First-principles data

r2SCAN+rVV10 predicts that KAgSe (space group No. 194) has a theoretical band gap of 0.58 eV.

HSEsol gives Cs16TlAg8Bi7Cl48 (space group Fm-3m) a theoretical band gap of 1.96 eV.

DFT-HSE06 gives Ba4TaN4 (space group No. 2) a theoretical band gap of 0.55 eV.

DD-RSH-CAM with spin-orbit coupling predicts that ScInSe3 (space group No. 160) has a theoretical band gap of 1.90 eV.

DFT-r2SCAN gives ZrPtGa2 (space group No. 63) a theoretical band gap of 0.00 eV.

DFT-HSE06 gives Tb3InSe6 (space group No. 58) (remark: 4f levels left out) a theoretical band gap of 1.37 eV.

DFT-HSE06 gives K2Ca3Co8Ge8 (space group I4/mmm) a theoretical band gap of 0.00 eV.

DFT-HSE06 gives Ba4Sr5Mn8TiO27 (space group No. 160) a theoretical band gap of 3.77 eV.

DFT-HSE06 predicts that Al12O17 (space group Cmcm) has a theoretical band gap of 3.14 eV.

DFT-r2SCAN predicts that Cd2TeS (space group No. 33) has a theoretical band gap of 1.37 eV.

DFT-HSE06 gives BaGd7Sc8HO15 (space group No. 8) a theoretical band gap of 0.60 eV.

DFT-r2SCAN gives Fe3Ni4Al (space group No. 139) a theoretical band gap of 0.00 eV.

DFT-HSE06 predicts that Bi2GeTeO8 (space group C2) has a theoretical band gap of 3.73 eV.

DFT-HSE06 gives Th2N2Te (space group No. 139) a theoretical band gap of 2.37 eV.

r2SCAN+rVV10 predicts that NiAs-type VTe (space group P63/mmc) has a theoretical band gap of 0.49 eV.

DFT-HSE06 gives Al4Sb3As (space group No. 186) a theoretical band gap of 1.54 eV.

DFT-HSE06 predicts that Bi4(TeO3)4ICl3 (space group No. 1) has a theoretical band gap of 3.96 eV.

DFT-HSE06 predicts that K3Li4Ba4Zn4InF24 (space group P-43m) has a theoretical band gap of 5.82 eV.

DFT-HSE06 predicts that CsCa2Cl5 (space group No. 2) has a theoretical band gap of 6.77 eV.

DFT-HSE06 gives K7Ga9S16 (space group P1) a theoretical band gap of 3.37 eV.

r2SCAN+rVV10 predicts that Sr(NO3)2 (space group Pa-3) has a theoretical band gap of 4.38 eV.

DFT-HSE06 predicts that ScGa3N4 (space group Pmn21) has a theoretical band gap of 3.78 eV.

DFT-r2SCAN gives CsRh3O6 (space group No. 63) a theoretical band gap of 0.00 eV.

r2SCAN+rVV10 gives anti-K2NiF4-type Ca4Bi2O a theoretical band gap of 1.15 eV.